DFT results

Compound  Symmetry  Case  Method  Remark  Result
noncrystalline SiO<sub>2</sub> surface with 4.1 OH per 100 Å²  -  etch step (*O)SiF3 + CHF3(g) → *OCHF2 + SiF4(g) (CHF3 breaking the last Si-O back bond; once the site has reacted with 2 HF), Si center with bond distances of 1.56, 1.57 and 1.57 Å to F and 1.60 Å to O before reaction, 1.60 Å bond cleaved, 1.45 nm² simulation cell  transition-state theory on RPBE//r2SCAN+rVV10  r2SCAN+rVV10 missed its lab check on barriers; one patch of a glass that a learned potential made; one site of one small amorphous model; the saddle may be that of another motion; the surface is metastable, as it has a lower form  log10 of the reaction rate per free site in s⁻¹ from the gas phase at 1 Torr and 25 °C -41.3; log10 of the reaction rate per free site in s⁻¹ from the gas phase at 1 Torr and 250 °C -22.8; log10 of the reaction rate per free site in s⁻¹ from the gas phase at 1 Torr and 600 °C -12.8
H<sub>3</sub>PO<sub>4</sub>-assisted Si(OH)<sub>3</sub>-NHSiF<sub>3</sub> + H2O reaction (aqueous Si–N cleavage, silicon nitride cluster model)  -  3 extra explicit H2O, [etchant] = 1 M, associative pathway  LC-ωPBE-D3(BJ)/SMD//B3LYP-D4  this method missed its lab check; the change with temperature is unreliable; ωB97M-V's Si-N barriers are far below those from measured etch rates  common logarithm of the transition-state theory (TST) rate per bond per second in 1 molar etchant at 80 °C 0.2; common logarithm of the transition-state theory (TST) rate per bond per second in 1 molar etchant at 160 °C 0.4
bare Ge(100), with buckled dimers (p(2×2))  -  band of the Mo-O stretch of O bonded to Ge and Mo (one mode per cell) at the reacting site after the step MoO2Cl2 → MoO2Cl* + Cl*, 1.3 nm² cell  DFT-PBEsol  not checked against measurements; the product may have lower forms; rough, from few k-points  IR band intensity per simulation cell (sum over both field directions parallel to the surface) 390 km/mol
gaseous PdCl2(cod)⁺  -  cation of: dichloro(1,5-cyclooctadiene)palladium  ωB97M-V//ωB97X-D3(BJ)  -  ground state multiplicity M 2
hexagonal GaN  -  calcium–sulfur defect pair (Ca<sub>Ga</sub>–S<sub>N</sub>), spin magnetic moments of 1 and 0 μB in charge states +1 and 0, respectively  hybrid DFT (HSE06)  the carrier changes its orbital on the way; such barriers missed their lab check, and real ones can be far lower  electron capture barrier E<sub>b</sub> (classical, CCD, initial charge state q = +1) 1.96 eV; Marcus barrier height for hole trapping at the defect with charge 0 0.03 eV
amorphous Ga-Zn-O with Ga:Zn = 5:1  -  Ga atom (with a share of the trapped electrons; neighbours O at 1.86 and 1.98 Å; H at 1.63 Å; nearest metal Ga at 2.56 Å; 1.62 Å from the defect) at an O vacancy with one H 2.9 Å away (charge -1; as H on metal; the missing O was bonded to 3 Ga; the metals nearest to the vacant site are Ga at 1.5 Å, Ga at 1.6 Å, Ga at 2.1 Å, Ga at 3.1 Å and Ga at 3.5 Å)  HSE06 on r2SCAN geometries  such values missed their lab check; a learned potential made the glass; metals trap two of the electrons  nuclear quadrupole coupling constant C_Q of ⁷¹Ga 21.7 MHz; EFG asymmetry parameter η 0.43
amorphous InGaZnO4 of low density (5.24 g/cm³)  -  O atom (neighbours Ga at 1.80 Å (which has 2 O), Ga at 1.86 Å (4 O), Zn at 2.04 Å (4 O); 3.03 Å from the defect) at an O vacancy holding one H (charge 0; as H on metal; the missing O was bonded to 2 Ga and 1 Zn; nearest metals Ga at 2.1 Å, Ga at 2.5 Å, Zn at 2.7 Å, Ga at 3.4 Å and In at 3.4 Å)  LAK on r2SCAN geometries  a learned potential made the glass; this form is never the stable one in HSE06  s-like net spin within the atom's PAW radius 0.006 electrons; p-projected spin density integrated over the atomic PAW sphere 0.083 electrons
P on Si's site with added H near the interface of SiO2 on Si(001) (model 3)  -  3.4 Å into the Si from interface 1  hybrid DFT (HSE06)  one site in one model; shallow levels aren't counted  stable charge state at the Si VBM 2 e; stable charge q with the Fermi energy at the bottom of the Si conduction band 0.00 e
amorphous Ga-Zn-O with Ga:Zn = 1:2  -  Ga atom (bonded to 4 O; 3.09 Å from the defect) at an O vacancy with one H 4.0 Å away (charge -1; as H on metal; the missing O was bonded to 1 Ga and 2 Zn; the metals nearest to the vacant site are Zn at 1.4 Å, Zn at 1.7 Å, Ga at 2.1 Å, Ga at 3.1 Å and Zn at 3.2 Å)  LAK on r2SCAN geometries  such values missed their lab check; a learned potential made the glass; metals trap two of the electrons, and in HSE06 such forms are almost never as stable as charge +1  nuclear quadrupole coupling constant C_Q of ⁷¹Ga -4.9 MHz
Re diffusion along the Σ7 (21-30)[0001] symmetric tilt grain boundary in hcp Ru  -  -  RPBE  the same calculation in r2SCAN missed its lab check  segregation energy, E<sub>seg</sub>, with respect to the most stable bulk site in Ru (negative for attraction) -0.13 eV
monoclinic HfO<sub>2</sub>  No. 14  barium–niobium defect pair (Ba<sub>Hf</sub>–Nb<sub>Hf</sub>), most stable geometry for each charge state  hybrid DFT (HSE06)  not checked against measurements  charge-state transition level (2−/1−) referenced to the VBM 4.26 eV; dε(-1/-2)/dP, referenced to the VBM 7 meV/GPa; linear pressure coefficient of E<sub>CBM</sub> − ε(-1/-2) -7 meV/GPa
C-type Sc<sub>2</sub>O<sub>3</sub>  -  magnesium–vacancy defect pair (Mg<sub>Sc</sub>–v<sub>O</sub>), most stable geometry for each charge state  hybrid DFT (HSE06)  the supercell may bias an open shell's anisotropy; not checked against measurements  lowest principal elastic dipole moment at charge 0 (positive sign: defect expands the lattice) -2.8 eV; median of the three elastic dipole tensor eigenvalues for the defect with charge 0 (positive when the crystal tends to expand) -1.6 eV; elastic dipole tensor, max. principal value (q = 0, > 0 for expansion) -0.2 eV
regular Si atom (as a self-trapping site) near the interface of HfO2/SiO2 on Si(001) (model 2)  -  SiO<sub>2</sub>/Si(001) interface 1 (upper Si face), 1.9 Å into the a-SiO<sub>2</sub>, site coordinated by 4 O  hybrid DFT (HSE06)  one site in one model; shallow levels aren't counted  thermodynamically stable charge state across the entire band gap of Si 0.00 e
diffusion of aluminum along the Σ3 (112)[1-10] symmetrical tilt grain boundary in face-centered cubic copper  -  -  DFT-PBEsol  the same calculation in r2SCAN missed its lab check  E(substitutional Al) − E(most stable Al state there) 0.00 eV; relative energy of the substitutional Al–vacancy pair on Cu sites, referenced to the most stable Al state there 0.87 eV; energy of interstitial or interstitialcy Al above the most favourable Al configuration there 1.32 eV
the reaction Si2H6* → 2 SiH3* on Si-terminated PtSi(011) (axes b < a < c) precovered with 5.1 F per nm²  -  1.58 nm² cell  r2SCAN+rVV10//rev-vdW-DF2  the same calculation in rev-vdW-DF2 missed its lab check on clean surfaces' barriers; only an estimate, as no saddle converged  E<sub>TS</sub> − E(separately adsorbed products) 2.65 eV; E<sub>TS</sub> − E(gas-phase reactant) 1.61 eV; ΔΔE_TS (covered − clean, each vs. gas phase) 1.50 eV
reaction AlH<sub>3</sub>Cl* → AlH<sub>2</sub>Cl* + H* on Al-terminated D023-ZrAl<sub>3</sub>(110)  -  -  rev-vdW-DF2  -  d(Al–H) at the transition state for the bond being cleaved 3.30 Å; abs(ν<sub>imag</sub>) at the TS, rigid slab 204 1/cm; q<sub>Bader</sub>(ads) at the TS -1.89 e; zero-point energy contribution to the forward activation barrier -0.05 eV
the reaction SiHCl3* → SiHCl2* + Cl* on Ni/Si-terminated NiSi(111) precovered with 1.7 CH2CHCH2 per nm²  -  1.16 nm² cell  r2SCAN+rVV10//rev-vdW-DF2  not checked against measurements  reaction energy relative to isolated adsorbed species, without coadsorbate interactions -1.65 eV
diffusion of molybdenum along the Σ3 (111)[1-10] symmetrical tilt grain boundary in body-centered cubic tungsten  -  -  RPBE  the same calculation in r2SCAN missed its lab check  segregation energy, E<sub>seg</sub>, with respect to the most stable bulk site in W (negative for attraction) -0.11 eV
HfO<sub>2</sub> + 6.25 at.% La (cation basis), orthorhombic Pbca, antipolar, with 1.56% of O sites empty to balance the dopant charge  -  epitaxially strained to the (001) plane of the polar phase at -1% biaxial strain, in its own lowest-energy orientation, single Hf<sub>30</sub>La<sub>2</sub>O<sub>63</sub> SQS  DFT-PBEsol  not checked against measurements  shortest pseudocubic lattice parameter 4.993 Å; intermediate edge length of the pseudocubic cell 5.114 Å; longest pseudocubic lattice constant 5.206 Å
cubic Y<sub>2</sub>O<sub>3</sub>  -  substitutional vanadium on the yttrium site, charge -1, spin 3/2, on the Y site with 6 O at a mean 2.28 Å, about S6 symmetry, nucleus: O with 3 Y at 2.22 to 2.28 Å and 1 V at 2.27 Å, 2.27 Å from the atom with the most spin, mean of 6 alike  PBEsol on HSE06 geometries  -  ¹⁷O hyperfine coupling (A<sub>xx</sub> + A<sub>yy</sub> + A<sub>zz</sub>)/3 1.56 MHz; A<sub>dip</sub>(¹⁷O) (A∥ = A<sub>iso</sub> + 2A_dip) 1.01 MHz; ¹⁷O quadrupole coupling constant -1.96 MHz; integrated spin magnetization in the atom's Voronoi volume 0.039 electrons
interstitial H in amorphous In-Ga-Mg oxide (In:Ga:Mg = 1:1:1)  -  -  DFT (r2SCAN)  a learned potential made the glass; not checked against measurements; the RPA puts such levels lower in energy  (+1/-1) transition level standard deviation over samples (most stable site per charge, only hydride configurations in the -1 state) 0.12 eV; standard deviation over samples of the +1/-1 occupancy level, each charge at its most stable site 0.20 eV
ceria (CeO2)  Fm-3m  Ni on Ce's site  DFT (r2SCAN)  -  unpaired-spin count for q = +5 3; unpaired-spin count for q = +3 1; unpaired-spin count for q = +2 0.0; unpaired-spin count for q = +1 1; unpaired-spin count for q = -1 1; unpaired-spin count for q = -2 0.0
ZnTe (F-43m) with As on 3.12% of the Te sites (5.6×10²⁰ cm⁻³)  -  periodic array of neutral dopants, at the undoped r2SCAN+rVV10 lattice, no spin-orbit coupling  LAK on r2SCAN geometries  not checked against measurements  relative band velocity at E<sub>F</sub> (doped/undoped, with the dopant-array band-folding correction) 0.98; Fermi-surface spectral weight of the unfolded band 94 %; relative As weight in the band's Fermi-surface states 4.9 %; projection of the pristine host band onto the atom the dopant replaces, at the Fermi surface 2.6 %
bilayer of a-SiO<sub>2</sub> on top of a-InGaZnO<sub>4</sub>  -  Si atom (bonded to 4 O at 1.61 to 1.67 Å; 4.1 Å from the defect's centre; 1.2 Å into the amorphous SiO2 from the interface) at an O vacancy with added N (charge +5; 0.9 Å into the amorphous InGaZnO4 from the interface) in a stack  HSE06 ΔSCF  atoms' shifts narrowly missed their lab check; one small model of the interface; includes a wider rearrangement of the stack; an unsure alignment; atoms move off their sites; the frozen core made Si's shifts 12% too large in test molecules  ΔE<sub>B</sub>(Si 2p) referenced to the average line position inside the a-SiO<sub>2</sub> layer without the defect 0.86 eV